First-principles data

DFT-PBEsol gives CoPtNiAl [Pmmm] a lattice parameter along the a axis of 3.619 angstrom, a lattice constant b of 3.656 angstrom, a lattice constant c of 3.692 angstrom, a calculated density of 11.55 g/cm³ and an average nearest-neighbour interatomic distance of 2.572 angstrom.